Simulation summary

We ran ωB97X-D3(BJ) on the gas-phase reaction RuO4 + cyclo[NHSiH2NHSiH2] → RuO3(cyclo[NSiH2NHSiH2])(OH) (second reactant: a molecular model of a silazane ring of two Si; surface modeled: silicon nitride) (remark: a structure keeps a stray imaginary mode; spin-contaminated) and found that its activation entropy at 298 K and 1 bar relative to the separated reactants on the singlet surface is -152.2 J/(mol K) and its zero-point energy of the singlet transition state relative to the separated reactants is -10.0 kJ/mol. When an O atom (bonded to 2 In, 1 Ga and 1 Zn; 2.36 Å from the defect) at an O vacancy holding one H (charge -1; as H on metal; the missing O was bonded to 2 In and 1 Ga; nearest metals Ga at 1.7 Å, In at 1.8 Å, In at 2.2 Å, Ga at 3.3 Å and Zn at 3.5 Å) in amorphous InGaZnO4 (cooled at 3 K/ps) is calculated with r²SCAN (remark: such values missed their lab check; a learned potential made the glass; it may ionize in a larger cell; metals trap two of the electrons, and in HSE06 such forms are almost never as stable as charge +1), the C_Q (e²qQ/h) of ¹⁷O is 2.11 MHz and the EFG asymmetry parameter η is 0.31. When the formation of SiI* and an adsorbed chlorine atom from SiClI* on silicon-terminated C49-type TiSi2(021) (Miller indices for a < c < b) is calculated with RPBE//rev-vdW-DF2 (remark: the saddle has no imaginary mode on a rigid slab; the surface itself rearranges), the activation barrier relative to the adsorbed reactant is 0.43 eV. We ran B3LYP-D4/C-PCM on the second intermediate in the aqueous cleavage of the In-As bond of In(OH)2(H2O)-AsH2 (a cluster model of InAs) by acetic acid (3 further explicit waters, etchant at 1 mol/L, a path on which the metal first binds the new group; at this point: with the bond whole and a new group other than water on the metal) and found that its In(central)–As(leaving) bond length is 2.760 Å.